Computed values

At the scalar-relativistic r²SCAN level, an isolated pair of neutral H and Al atoms (lowest electronic state found, relative to the separate atoms) (remark: not checked against measurements) shows an interaction potential at an internuclear distance of 1.2 Å of -0.949 eV and an interaction potential at an internuclear distance of 1.3 Å of -1.949 eV.
At the scalar-relativistic ωB97M-V level, an isolated pair of neutral Ti and Ir atoms (lowest electronic state found, relative to the separate atoms) (remark: not checked against measurements; lacks spin-orbit coupling, which matters here) shows an interaction potential at an internuclear distance of 1 Å of 132.8 eV, an interaction potential at an internuclear distance of 1.1 Å of 78.20 eV, an interaction potential at an internuclear distance of 1.2 Å of 44.98 eV, an interaction potential at an internuclear distance of 1.3 Å of 24.60 eV, an interaction potential at an internuclear distance of 1.4 Å of 12.15 eV and an interaction potential at an internuclear distance of 1.5 Å of 4.786 eV.
According to scalar-relativistic CCSD(T), an isolated pair of neutral Cl and Co atoms (lowest electronic state found, relative to the separate atoms) (remark: not checked against measurements) has an interaction potential at an internuclear distance of 0.5 Å of 881.3 eV, an interaction potential at an internuclear distance of 0.6 Å of 504.9 eV, an interaction potential at an internuclear distance of 0.7 Å of 278.2 eV, an interaction potential at an internuclear distance of 0.8 Å of 156.2 eV, an interaction potential at an internuclear distance of 0.9 Å of 92.56 eV and an interaction potential at an internuclear distance of 1 Å of 58.10 eV.
At the scalar-relativistic Hartree-Fock level, an isolated pair of neutral P and Ag atoms (lowest electronic state found, relative to the separate atoms) (remark: not checked against measurements) shows an interaction potential at an internuclear distance of 0.6 Å of 751.4 eV, an interaction potential at an internuclear distance of 0.7 Å of 461.7 eV, an interaction potential at an internuclear distance of 0.8 Å of 287.6 eV, an interaction potential at an internuclear distance of 0.9 Å of 174.2 eV, an interaction potential at an internuclear distance of 1 Å of 106.8 eV and an interaction potential at an internuclear distance of 1.1 Å of 67.20 eV.